Calculated properties

With HSE, we obtain for orthorhombic lithium magnesium nitride a ΔH_f of -0.67 eV/atom.
Calculations on Pt3HfB2 [P6/mmm] with r²SCAN yield a ΔH_f of -0.33 eV/atom.
Calculations on Tc2GaLiO6 [R3] with r²SCAN+rVV10 yield a ΔH_f of -1.87 eV/atom.
With r²SCAN, we obtain for CuKF4 [I4/mcm] a ΔH_f of -2.16 eV/atom.
Calculations on Al6Co2BaSi3 [P6/mmm] with r²SCAN yield a ΔH_f of -0.32 eV/atom.
With r²SCAN, we obtain for Cu2PbS2 [I4/mmm] a ΔH_f of -0.33 eV/atom.
Calculations on Pb2ZnWO6 (lead zinc tungstate) [R3] with r²SCANh yield a ΔH_f of -1.76 eV/atom.
With r²SCAN, we obtain for Hf4IrPt3Si4 [Pm] (no spin) a ΔH_f of -1.16 eV/atom.
Calculations on AlCl2F [Immm] with r²SCAN+rVV10 yield a ΔH_f of -2.52 eV/atom.
With r²SCAN, we obtain for HfAu2Cl4F2 [Fmmm] a ΔH_f of -1.81 eV/atom.
Calculations on Ba2PtTe [R-3m] with r²SCAN+rVV10 yield a ΔH_f of -1.36 eV/atom.
Calculations on SnRbF3 [P31c] with r²SCAN yield a ΔH_f of -2.62 eV/atom.
Calculations on InRhLi2 [Pmmm] with r²SCAN+rVV10 yield a ΔH_f of -0.33 eV/atom.
Calculations on Cs2AgI3 [Pnma] with HSEsol yield a ΔH_f of -1.27 eV/atom.
Calculations on Al2NiCo [Fm-3m] with r²SCAN yield a ΔH_f of -0.61 eV/atom.
Calculations on Mn2CuTlTe4 [Imma] with r²SCAN+rVV10 yield a ΔH_f of -0.30 eV/atom.
With HSE, we obtain for SrNaP [P-62m] a ΔH_f of -0.90 eV/atom.
With r²SCAN+D4, we obtain for C4O4N2SBr2 [C2/c] a ΔH_f of 0.08 eV/atom.
With r²SCAN, we obtain for CuTlRb2F6 [Fm-3m] a ΔH_f of -2.35 eV/atom.
Calculations on KCN (potassium cyanide) [R3m] with r²SCAN yield a ΔH_f of -0.35 eV/atom. As measured, KCN (Fm-3m) has a formation enthalpy of -113 kJ/mol (298 K).
Calculations on AlSbF6 [R-3] with r²SCAN yield a ΔH_f of -3.07 eV/atom.
With r²SCAN+rVV10, we obtain for BiTl2NaF6 [Fm-3m] a ΔH_f of -2.38 eV/atom.
Calculations on Ni4GaAs [Pmn21] with r²SCAN yield a ΔH_f of -0.26 eV/atom.
With r²SCAN, we obtain for NiPtO3 [R-3] a ΔH_f of -0.84 eV/atom.
With GGA-PBE, we obtain for monoclinic magnesium wolframate (nonmagnetic calculation) a ΔH_f of -2.43 eV/atom. Experimentally, MgWO4 (P2/c) has a formation enthalpy of -1516 kJ/mol (298 K).
Calculations on Mn2P [P4/nmm] with r²SCAN+rVV10 yield a ΔH_f of -0.58 eV/atom.
With r²SCAN+U, we obtain for LiMn2O6P [P-1] a ΔH_f of -2.25 eV/atom.
With r²SCAN, we obtain for MnLi3N2 [Ibam] a ΔH_f of -0.51 eV/atom.
Calculations on black zinc diphosphide with r²SCAN+rVV10 yield a ΔH_f of -0.31 eV/atom. Measurements on ZnP2 (phase not stated) find a formation enthalpy of -101.7 kJ/mol (298 K, relative to white phosphorus).
With r²SCAN, we obtain for NiLaSiH [P4/nmm] a ΔH_f of -0.78 eV/atom.
With r²SCAN, we obtain for SnVTi [P-3m1] (nonmagnetic calculation) a ΔH_f of -0.12 eV/atom.
With r²SCAN, we obtain for Ni4GeAs3 [P6_3/mmc] a ΔH_f of -0.28 eV/atom.